Relaxed structures from a DFT study of these cases:
- C on O's site with added F near the interface of amorphous HfO2 on amorphous InGaZnO4
- C on O's site near the interface of amorphous HfO2 on amorphous InGaZnO4

They can include metastable forms and reference structures, such as a clean host or a free molecule. Learned potentials proposed many of the starting structures, and made any amorphous part.

A periodic cell (CFGa20Hf40In20O159Zn20, charge +5), relaxed in HSE06:
261
Lattice="11 0 0 0 11 0 0 0 26.3517" pbc="T T T"
O 8.105 1.016 0.082
O 6.141 8.408 0.09
In 1.759 9.449 0.234
O 4.474 5.673 0.401
O 5.415 0.079 0.493
O 3.473 8.381 0.57
Ga 0.885 4.285 0.729
O 10.389 5.478 0.717
In 9.781 1.915 0.977
Zn 5.307 2.006 0.99
O 0.25 7.864 1.267
Zn 6.98 7.313 1.437
O 7.786 9.683 1.545
O 7.206 5.27 1.665
In 3.512 6.716 1.836
In 5.006 9.543 1.77
In 2.038 1.025 1.929
In 9.807 9.403 1.947
O 0.83 2.752 1.998
Ga 9.062 5.329 2.032
O 1.841 5.397 1.996
O 0.885 10.209 1.987
Zn 7.348 0.47 2.084
O 3.758 2.222 2.259
O 8.732 7.238 2.291
O 6.639 2.246 2.428
O 9.324 3.536 2.567
O 5.263 7.619 2.617
Ga 0.714 6.79 2.708
O 3.409 10.53 2.722
O 9.351 0.696 2.775
Zn 3.054 3.91 2.793
Zn 6.289 4.035 2.895
O 2.166 7.752 3.337
O 5.945 10.704 3.49
O 10.464 5.793 3.642
Ga 2.051 9.629 3.604
Zn 4.494 1.024 3.693
O 4.688 4.803 3.706
Zn 8.328 2.272 3.782
In 0.133 3.71 3.792
O 10.278 8.928 4.101
O 1.335 0.376 4.211
In 5.716 6.647 4.332
In 8.87 7.267 4.406
O 2.039 3.951 4.464
In 10.261 0.09 4.649
O 7.458 5.524 4.673
O 7.039 8.187 4.921
Ga 6.762 9.963 4.915
O 10.208 2.327 5.051
O 7.019 2.705 5.098
O 2.886 9.505 5.372
O 8.249 10.983 5.428
O 3.897 1.762 5.461
In 3.684 4.196 5.616
O 4.308 6.557 5.839
Ga 7.189 4.27 5.99
Zn 0.14 8.437 6.047
In 2.211 0.45 6.124
Zn 5.62 1.927 6.229
Ga 3.046 7.889 6.177
O 9.545 7.229 6.419
O 0.172 10.321 6.489
O 1.461 7.152 6.557
O 5.985 10.39 6.593
Ga 10.593 2.714 6.795
O 5.501 4.161 6.817
O 0.162 4.445 7.049
Ga 7.744 0.311 7.185
O 8.489 4.295 7.266
Ga 9.779 5.594 7.274
Zn 5.452 6.795 7.425
O 1.031 1.699 7.476
O 3.033 4.253 7.609
O 9.279 1.719 7.71
O 6.619 1.632 7.846
Zn 1.626 5.641 7.787
O 4.019 8.247 7.822
Ga 4.707 9.939 7.798
O 3.2 10.965 8.007
O 7.139 6.798 8.214
O 8.633 10.021 8.19
In 10.481 0.083 8.349
In 8.707 8.021 8.331
Zn 2.245 2.707 8.592
Ga 4.739 4.181 8.629
In 8.027 3.004 8.946
O 10.042 6.458 8.88
O 4.696 5.994 9.118
O 5.625 10.367 9.445
Zn 5.527 1.397 9.541
O 4.045 2.606 9.482
O 1.989 6.385 9.548
Ga 2.271 10.448 9.541
O 6.418 4.165 9.593
O 0.516 9.905 9.636
Ga 3.555 7.372 9.672
O 5.782 8.272 10.069
C 6.259 9.418 10.118
O 1.34 3.562 10.165
In 6.533 6.185 10.249
O 9.925 0.972 10.318
O 3.162 9.095 10.333
O 7.143 1.827 10.465
Zn 10.761 2.652 10.467
O 1.883 0.926 10.575
O 9.268 3.949 10.577
Ga 9.754 5.771 10.58
O 7.335 9.689 10.72
O 8.391 6.962 10.897
Ga 1.669 5.245 10.951
Ga 0.239 0.019 11.33
In 2.952 2.429 11.547
O 3.936 7.099 11.558
In 8.04 0.525 11.711
Zn 6.531 3.308 11.686
O 0.125 5.845 11.753
O 3.063 4.487 11.898
F 4.948 2.19 12.128
O 6.022 5.171 12.139
Ga 2.905 8.579 12.11
O 1.344 9.898 12.345
O 9.61 10.197 12.347
In 8.531 8.4 12.435
Ga 4.26 5.664 12.62
O 10.836 1.596 12.768
O 7.788 2.314 13.046
In 9.629 3.306 13.046
O 6.684 10.835 13.19
O 1.856 7.353 13.255
O 6.875 7.789 13.326
O 2.515 1.637 13.441
Ga 0.599 8.745 13.516
O 0.672 4.087 13.585
O 10.118 7.753 13.628
O 3.78 9.283 13.558
O 8.98 5.13 13.743
Zn 7.082 5.961 13.688
Zn 5.738 9.234 13.902
Zn 10.091 0.216 13.993
Hf 0.127 5.966 14.081
Zn 2.857 10.881 14.181
O 4.055 5.808 14.441
Hf 6.884 1.203 14.697
Hf 1.204 2.476 14.662
O 1.502 9.242 15.008
O 8.616 0.169 15.199
O 6.596 4.802 15.163
Hf 3.098 7.764 15.196
O 5.136 2.236 15.332
O 10.147 2.959 15.285
O 0.352 0.723 15.545
Hf 4.702 4.184 15.582
O 1.582 6.321 15.562
O 5.019 8.293 15.577
Hf 8.523 4.419 15.819
O 2.561 3.368 15.864
O 10.125 5.838 15.883
O 5.932 10.82 15.868
O 7.85 2.482 16.022
O 2.89 0.179 16.107
Hf 9.543 1.405 16.519
Hf 4.559 0.923 16.942
Hf 1.172 10.033 16.893
O 7.723 7.918 17.027
O 2.636 8.332 17.12
Hf 6.125 9.12 17.071
O 10.85 8.296 17.225
Hf 0.518 6.36 17.29
O 0.317 4.212 17.515
O 4.564 4.282 17.487
O 7.98 4.979 17.584
O 10.247 10.763 17.712
Hf 2.255 3.647 17.866
O 6.06 1.633 18.168
O 5.315 7.703 18.239
Hf 9.15 8.882 18.218
O 4.82 10.296 18.317
O 3.548 2.104 18.359
O 9.46 2.126 18.388
O 7.563 10.201 18.404
O 2.252 5.557 18.53
Hf 6.95 6.414 18.463
O 2.046 10.516 18.567
Hf 3.549 8.702 19.049
O 1.184 2.405 19.114
Hf 5.36 3.282 19.258
Hf 10.338 3.787 19.304
O 10.708 6.075 19.259
O 8.37 7.377 19.439
Hf 9.984 0.569 19.728
O 5.886 5.308 19.712
Hf 6.503 0.437 19.833
O 1.72 7.996 19.757
Hf 2.665 0.968 19.912
O 10.171 9.404 19.92
O 6.974 2.558 20.307
O 8.763 4.71 20.261
Hf 1.541 6.034 20.383
O 4.718 1.389 20.477
O 4.311 7.688 20.695
O 3.154 10.048 20.682
O 8.33 0.2 20.817
O 0.701 0.371 20.816
O 9.9 2.346 20.83
O 4.187 3.887 20.782
O 0.581 4.286 20.907
Hf 9.442 6.485 20.983
Hf 0.9 9.292 21.141
O 6.19 9.965 21.431
O 2.45 2.096 21.625
Hf 4.79 5.768 21.584
O 0.265 7.128 21.73
Hf 7.869 3.605 21.779
Hf 0.551 2.41 22.009
O 2.677 6.014 22.013
O 8.24 7.787 21.954
O 6.681 5.266 22.199
Hf 4.349 9.277 22.255
Hf 4.342 2.42 22.381
Hf 8.087 9.755 22.354
O 10.274 9.591 22.584
O 2.218 8.763 22.653
O 9.073 5.38 22.762
O 4.238 0.306 22.873
O 6.433 2.536 22.946
O 5.241 7.406 23.071
O 4.327 4.352 23.209
O 9.055 2.801 23.283
O 0.697 0.885 23.54
Hf 7.383 6.71 23.54
Hf 1.667 7.014 23.46
O 0.666 3.486 23.675
O 8.668 0.088 23.998
O 7.362 8.795 24.072
O 3.437 2.193 24.374
Hf 9.859 4.403 24.429
Hf 10.536 10.422 24.399
Hf 7.585 1.964 24.537
O 4.178 9.319 24.458
O 6.306 0.354 24.603
O 0.222 6.059 24.562
O 3.072 6.38 24.715
Hf 4.328 0.282 24.872
O 6.04 5.902 24.891
O 0.743 8.639 24.946
Hf 1.381 2.034 25.073
O 8.675 6.395 25.134
Hf 4.039 4.333 25.164
Hf 4.72 7.457 25.194
O 8.279 3.661 25.501
O 5.584 3.12 25.814
Hf 7.423 10.009 25.776
Hf 10.295 7.275 25.861
O 9.432 9.221 25.911
O 0.064 0.633 26.046
O 10.799 3.167 25.964
O 2.322 3.713 26.088
O 2.599 0.423 26.175
Zn 6.813 4.696 26.202

A periodic cell (CFGa20Hf40In20O159Zn20, charge +5), relaxed in HSE06:
261
Lattice="11 0 0 0 11 0 0 0 26.3517" pbc="T T T"
O 7.945 1.011 0.032
O 6.072 8.41 0.177
In 1.808 9.342 0.232
O 4.504 5.613 0.412
O 5.262 0.098 0.459
Ga 0.931 4.386 0.721
O 3.45 8.216 0.742
In 9.532 2.178 0.829
O 10.452 5.634 0.888
Zn 5.255 2.047 0.971
O 0.302 7.984 1.223
O 7.712 9.764 1.552
Zn 6.972 7.517 1.678
In 1.944 1.09 1.803
O 7.153 5.433 1.775
In 4.894 9.568 1.789
In 9.759 9.559 1.88
O 0.82 10.301 1.892
Zn 7.283 0.612 1.962
O 0.927 2.936 2.029
O 1.89 5.484 1.973
Ga 9.002 5.481 2.084
In 3.772 6.489 2.088
O 3.695 2.224 2.168
O 6.7 2.473 2.233
O 8.804 7.392 2.301
O 9.309 0.895 2.633
O 9.303 3.685 2.554
Ga 0.663 6.778 2.558
O 3.283 10.531 2.708
Zn 2.877 3.804 2.872
O 5.254 7.76 2.894
Zn 6.142 4.165 2.977
O 5.875 10.947 3.32
O 4.449 4.905 3.548
O 1.995 7.74 3.505
Ga 1.791 9.752 3.534
Zn 4.313 1.062 3.644
Zn 8.235 2.424 3.71
O 10.438 5.95 3.715
In 0.067 3.852 3.76
O 10.369 9.219 3.989
O 1.327 0.631 4.082
In 9.032 7.544 4.448
In 10.295 0.348 4.511
O 1.909 4.095 4.569
O 7.361 8.728 4.63
Ga 6.96 10.447 4.663
O 6.846 3.168 4.853
In 5.755 7.393 4.88
O 7.347 6.062 4.955
O 10.216 2.547 5.097
O 8.331 0.572 5.239
Ga 2.461 7.658 5.332
O 2.566 9.505 5.283
O 3.838 1.94 5.359
In 3.617 4.368 5.608
O 3.893 6.573 5.739
In 2.212 0.594 5.99
Ga 7.047 4.588 5.977
Zn 5.624 2.116 6.074
O 6.077 0.057 6.194
O 0.163 10.61 6.396
Zn 0.14 8.731 6.5
O 9.468 7.551 6.621
O 1.336 7.264 6.713
O 5.492 8.364 6.736
Ga 10.677 2.946 6.807
O 5.4 4.3 6.825
Ga 7.894 0.709 7.063
O 0.043 4.675 7.244
Ga 4.983 10.006 7.173
O 8.292 4.572 7.296
Ga 9.636 5.821 7.317
O 1.108 1.863 7.454
O 3.433 10.89 7.605
O 2.969 4.331 7.683
Zn 4.346 7.167 7.661
O 6.673 1.937 7.754
O 9.349 1.995 7.756
Zn 1.601 5.733 7.923
O 8.717 10.348 8.009
In 10.625 0.384 8.274
Ga 4.738 4.287 8.638
In 8.7 8.401 8.631
Zn 2.265 2.791 8.683
In 7.977 3.205 8.96
O 9.477 6.477 9.01
O 3.492 8.422 8.996
O 5.806 10.267 8.954
O 0.848 9.804 9.061
Ga 2.657 10.046 9.063
O 4.587 6.074 9.194
Zn 5.583 1.297 9.335
O 6.693 8.266 9.428
O 4.143 2.614 9.451
O 6.331 4.265 9.775
C 6.007 9.288 9.784
O 1.823 5.929 9.882
Ga 3.126 7.149 10.341
O 10.34 0.552 10.362
O 7.181 1.716 10.361
O 3.189 0.142 10.512
O 1.438 2.835 10.528
O 9.521 8.713 10.521
O 9.115 3.821 10.627
Ga 9.489 5.653 10.634
Ga 10.966 9.758 10.703
In 6.131 6.15 10.751
O 5.558 9.344 10.953
Ga 1.452 4.637 11.197
O 8.053 6.441 11.446
O 2.347 8.61 11.394
In 8.565 0.84 11.541
In 3.319 2.229 11.48
Ga 3.793 9.786 11.607
Zn 0.735 1.228 11.671
Zn 6.504 3.19 11.702
O 4.409 6.919 11.706
O 10.894 5.413 11.792
O 3.091 4.28 11.994
F 5.129 1.814 12.301
O 0.449 10.089 12.433
In 8.709 8.24 12.46
O 5.887 4.845 12.6
In 9.613 3.494 12.703
O 8.442 10.259 12.751
O 10.308 1.589 12.906
Ga 4.076 5.523 12.883
O 7.691 2.246 13.034
Ga 1.243 8.446 13.012
O 2.211 1.365 13.125
O 4.37 10.088 13.252
O 2.07 6.761 13.441
O 10.536 7.669 13.361
O 0.688 3.928 13.595
O 7.072 7.753 13.569
Zn 7.288 5.866 13.699
O 9.12 4.997 13.943
Zn 5.651 8.854 13.922
Zn 10.021 10.762 13.878
Hf 0.195 5.861 14.153
Zn 2.944 10.792 14.286
Hf 1.054 2.268 14.648
Hf 6.955 1.278 14.735
O 4.145 5.623 14.721
O 1.873 9.043 14.717
O 8.475 0.078 15.247
Hf 2.982 7.364 15.337
O 0.229 0.386 15.406
O 5.173 2.288 15.361
O 7.01 5.064 15.486
O 4.777 8.267 15.545
O 10.304 2.829 15.573
Hf 5.267 4.263 15.678
O 1.571 5.944 15.766
O 5.834 10.805 15.765
O 10.134 6.014 15.933
O 7.855 2.479 15.955
O 2.241 3.021 15.983
O 2.798 0.155 16.136
Hf 8.921 4.388 16.067
Hf 9.514 1.21 16.506
Hf 1.12 9.889 16.791
Hf 4.506 0.942 16.906
O 7.56 7.827 16.991
Hf 6.001 9.088 17.044
O 2.349 8.053 17.167
O 10.722 8.296 17.155
Hf 0.521 6.439 17.436
O 10.946 4.259 17.602
O 5.226 4.505 17.559
O 10.205 10.675 17.722
Hf 1.809 3.427 17.866
O 8.254 4.773 17.898
O 5.965 1.592 18.161
O 5.166 7.631 18.177
Hf 8.99 8.768 18.213
O 4.676 10.258 18.242
O 9.234 2.007 18.348
O 3.477 2.24 18.34
Hf 6.774 6.216 18.343
O 7.422 10.105 18.357
O 1.947 10.331 18.492
O 2.123 5.331 18.574
O 0.932 1.967 18.897
Hf 3.442 8.61 19.064
Hf 5.272 3.273 19.286
Hf 9.831 3.786 19.264
O 10.568 6.168 19.317
O 8.145 7.28 19.378
Hf 9.972 0.516 19.666
Hf 6.431 0.404 19.832
Hf 2.586 0.846 19.83
O 1.643 7.855 19.759
O 5.871 5.351 19.862
O 10.057 9.255 19.91
O 6.888 2.553 20.305
O 4.622 1.337 20.445
Hf 1.39 5.881 20.415
O 8.609 4.771 20.471
O 3.077 9.983 20.635
O 8.269 0.126 20.739
O 0.454 4.111 20.665
O 4.24 7.679 20.719
O 0.639 0.253 20.81
O 9.758 2.27 20.802
O 4.142 3.881 20.817
Hf 9.289 6.596 20.989
Hf 0.779 9.182 21.14
O 6.085 10.002 21.45
O 2.333 2.081 21.451
Hf 4.7 5.779 21.635
O 0.167 7.073 21.78
Hf 0.439 2.354 21.909
Hf 7.622 3.638 21.858
O 8.056 7.847 21.94
O 2.56 5.96 22.022
O 6.546 5.271 22.348
Hf 4.247 9.242 22.273
Hf 4.188 2.38 22.356
Hf 7.988 9.812 22.37
O 2.143 8.717 22.632
O 10.173 9.578 22.593
O 8.972 5.527 22.84
O 4.071 0.251 22.863
O 6.221 2.481 22.924
O 5.136 7.428 23.124
O 4.201 4.333 23.212
O 8.762 2.921 23.371
O 0.623 0.893 23.485
Hf 1.6 6.989 23.49
O 0.459 3.477 23.563
Hf 7.325 6.751 23.602
O 8.576 0.117 23.981
O 7.301 8.794 24.119
O 3.327 2.173 24.338
Hf 9.727 4.462 24.444
Hf 10.447 10.474 24.399
O 6.183 0.316 24.562
Hf 7.327 2.025 24.616
O 0.158 6.062 24.622
O 4.017 9.282 24.559
O 3.015 6.352 24.746
Hf 4.19 0.262 24.869
O 5.999 5.902 24.92
O 0.679 8.662 24.938
Hf 1.244 2.11 25.005
Hf 4.019 4.324 25.156
O 8.622 6.365 25.236
Hf 4.649 7.427 25.296
O 5.618 3.072 25.704
O 8.28 3.621 25.732
Hf 7.318 10.018 25.782
Hf 10.248 7.325 25.897
O 9.371 9.271 25.931
O 10.866 0.839 25.969
O 10.797 3.361 25.964
O 2.295 3.72 26.027
O 2.434 0.389 26.113
Zn 6.782 4.781 26.322

A periodic cell (CFGa20Hf40In20O159Zn20, charge +3), relaxed in HSE06:
261
Lattice="11 0 0 0 11 0 0 0 26.3517" pbc="T T T"
O 7.96 1.071 0.068
O 6.077 8.428 0.125
In 1.754 9.353 0.233
O 4.396 5.706 0.434
O 5.282 0.099 0.475
Ga 0.848 4.369 0.705
O 3.44 8.285 0.69
O 10.351 5.591 0.806
In 9.627 2.101 0.908
Zn 5.263 2.042 0.962
O 0.21 7.942 1.204
O 7.698 9.777 1.537
Zn 6.947 7.439 1.561
O 7.157 5.389 1.708
In 4.909 9.572 1.787
In 1.919 1.058 1.853
In 9.727 9.486 1.882
O 0.809 10.261 1.909
O 0.766 2.844 1.961
O 1.798 5.411 2.002
Zn 7.303 0.589 2.051
O 3.659 2.208 2.132
Ga 8.999 5.493 2.116
In 3.639 6.586 2.129
O 6.583 2.37 2.396
O 8.711 7.377 2.374
O 9.253 3.695 2.602
Ga 0.685 6.828 2.606
O 9.27 0.909 2.708
O 3.316 10.542 2.736
Zn 2.913 3.816 2.814
O 5.313 7.743 2.779
Zn 6.174 4.162 2.918
O 2.088 7.8 3.277
O 5.905 10.847 3.445
O 4.49 4.856 3.478
Ga 1.858 9.665 3.526
Zn 4.388 1.082 3.597
In 0.079 3.845 3.747
O 10.451 5.954 3.7
Zn 8.236 2.438 3.808
O 10.215 9.215 3.949
O 1.294 0.604 4.069
In 10.265 0.287 4.545
O 1.952 3.921 4.529
In 9.022 7.545 4.528
In 5.758 7.187 4.702
O 7.442 5.974 4.851
Ga 6.897 10.342 4.856
O 6.836 3.176 4.981
O 7.245 8.603 5.015
O 10.184 2.55 5.098
O 8.288 0.504 5.335
O 3.896 1.916 5.336
O 3.872 6.575 5.259
O 2.457 9.557 5.322
In 3.645 4.477 5.535
In 2.204 0.658 5.955
Zn 5.643 1.995 6.043
Ga 7.126 4.618 6.05
Ga 3.021 7.977 6.008
O 0.103 10.597 6.415
O 6.092 10.96 6.439
O 9.641 7.564 6.644
Ga 10.688 2.963 6.798
O 4.749 8.411 6.775
Zn 0.333 8.722 6.773
O 5.49 4.94 6.899
O 1.683 7.396 7.088
Ga 7.898 0.77 7.155
O 0.155 4.691 7.17
O 8.42 4.657 7.333
Ga 9.793 5.874 7.416
O 1.111 1.878 7.457
Ga 4.939 10.046 7.513
O 3.057 4.241 7.582
O 3.328 10.94 7.639
O 6.702 2.129 7.687
O 9.374 2.029 7.788
Zn 5.434 6.917 7.781
Zn 1.716 5.666 7.979
O 8.627 10.43 8.244
In 10.64 0.386 8.295
Zn 2.228 2.821 8.739
Ga 4.691 4.348 8.668
In 8.652 8.336 8.712
O 6.844 7.473 8.934
O 0.774 9.655 8.912
In 8.082 3.346 9.006
O 9.822 6.58 9.094
Ga 2.525 10.153 9.07
O 4.425 6.112 9.225
O 5.626 10.596 9.195
Zn 5.698 1.6 9.341
O 4.108 2.666 9.467
O 3.579 8.72 9.558
O 6.319 4.32 9.712
O 1.827 5.732 9.92
C 6.299 10.079 10.243
O 7.371 1.845 10.335
Ga 3.043 7.042 10.272
O 10.413 0.429 10.355
O 1.414 2.824 10.589
O 9.222 3.997 10.636
In 6.195 6.295 10.642
O 9.447 8.898 10.595
In 8.318 0 10.717
O 2.797 0.117 10.651
Ga 9.605 5.818 10.747
Ga 0.18 9.542 10.741
O 5.671 9.464 11.094
O 1.79 8.502 11.326
Ga 1.422 4.568 11.43
Ga 3.585 9.497 11.375
In 3.285 2.178 11.5
O 8.109 6.571 11.502
Zn 0.713 1.135 11.671
Zn 6.499 3.19 11.689
O 4.325 7.036 11.688
O 0.002 5.662 11.879
F 5.178 1.676 12.045
O 3.192 4.259 11.982
O 5.938 4.949 12.438
O 0.304 10.136 12.543
In 9.387 3.314 12.63
In 8.639 8.37 12.613
O 8.242 10.422 12.689
Ga 4.16 5.552 12.804
O 10.529 1.726 13.077
O 7.558 2.41 13.146
Ga 1.075 8.488 13.143
O 4 9.719 13.101
O 2.287 1.374 13.195
O 0.875 4.018 13.463
O 2.001 6.854 13.505
O 10.402 7.703 13.508
Zn 7.341 5.858 13.598
O 7.007 7.753 13.653
Zn 9.877 10.962 13.675
Zn 5.468 8.744 13.79
O 9.156 4.928 13.866
Hf 0.167 5.848 14.115
Zn 2.889 10.765 14.238
Hf 1.085 2.353 14.587
O 4.155 5.645 14.646
Hf 7.038 1.25 14.705
O 1.747 9.05 14.837
O 8.617 0.084 15.207
O 5.221 2.274 15.321
Hf 2.939 7.361 15.332
O 6.973 4.988 15.363
O 0.37 0.527 15.536
O 4.734 8.28 15.538
O 10.354 2.938 15.557
Hf 5.214 4.249 15.639
O 5.882 10.798 15.734
O 1.575 5.9 15.778
O 10.114 5.983 15.925
O 7.924 2.429 15.973
O 2.348 3.053 15.955
Hf 8.871 4.38 15.996
O 2.917 0.051 16.124
Hf 9.626 1.25 16.482
Hf 1.118 9.915 16.766
Hf 4.543 0.945 16.854
O 7.559 7.809 16.973
Hf 6 9.071 16.992
O 10.721 8.294 17.144
O 2.347 8.01 17.198
Hf 0.515 6.434 17.406
O 5.246 4.505 17.526
O 10.998 4.268 17.637
O 10.198 10.669 17.724
Hf 1.859 3.446 17.824
O 8.245 4.782 17.851
O 5.991 1.598 18.148
O 5.169 7.63 18.158
Hf 8.994 8.766 18.189
O 9.282 2.017 18.334
O 3.516 2.241 18.32
Hf 6.772 6.216 18.33
O 7.432 10.093 18.33
O 4.735 10.264 18.257
O 1.988 10.33 18.478
O 2.157 5.333 18.591
O 0.992 1.987 18.875
Hf 3.441 8.619 19.035
Hf 9.848 3.794 19.244
Hf 5.28 3.271 19.268
O 10.567 6.178 19.311
O 8.138 7.284 19.369
Hf 9.946 0.513 19.654
Hf 6.404 0.376 19.781
Hf 2.594 0.859 19.799
O 5.857 5.353 19.848
O 1.644 7.869 19.771
O 10.045 9.243 19.906
O 6.885 2.565 20.301
O 4.627 1.34 20.435
O 8.601 4.777 20.443
Hf 1.381 5.886 20.393
O 3.071 9.992 20.633
O 8.242 0.125 20.715
O 0.437 4.125 20.691
O 4.233 7.683 20.707
O 0.627 0.258 20.784
O 9.77 2.266 20.772
O 4.152 3.876 20.818
Hf 9.277 6.602 20.972
Hf 0.779 9.193 21.115
O 6.071 9.992 21.439
O 2.335 2.073 21.453
Hf 4.678 5.784 21.62
Hf 7.613 3.656 21.839
O 0.147 7.086 21.773
Hf 0.438 2.352 21.896
O 8.04 7.85 21.934
O 2.546 5.968 22.006
O 6.518 5.281 22.338
Hf 4.238 9.253 22.259
Hf 4.186 2.39 22.357
Hf 7.972 9.815 22.354
O 2.123 8.732 22.625
O 10.145 9.593 22.582
O 8.934 5.52 22.821
O 4.081 0.27 22.863
O 6.227 2.511 22.94
O 5.123 7.436 23.112
O 4.174 4.338 23.224
O 8.805 2.886 23.294
O 0.611 0.887 23.486
Hf 1.571 7.001 23.461
O 0.475 3.47 23.557
Hf 7.268 6.775 23.587
O 8.56 0.143 23.99
O 7.275 8.836 24.093
O 3.31 2.172 24.345
Hf 9.725 4.442 24.391
Hf 10.433 10.465 24.39
O 4.011 9.302 24.526
O 6.172 0.359 24.588
Hf 7.38 2.024 24.585
O 0.123 6.059 24.581
O 2.977 6.373 24.72
Hf 4.181 0.271 24.87
O 5.929 5.912 24.923
O 0.655 8.662 24.924
Hf 1.244 2.092 25.009
Hf 3.988 4.365 25.175
O 8.554 6.428 25.205
Hf 4.599 7.452 25.307
O 8.231 3.669 25.594
O 5.575 3.121 25.75
Hf 7.31 10.05 25.781
O 10.741 3.311 25.929
Hf 10.207 7.308 25.857
O 9.345 9.272 25.911
O 10.885 0.784 25.978
O 2.246 3.744 26.024
O 2.438 0.39 26.126
Zn 6.782 4.783 26.256
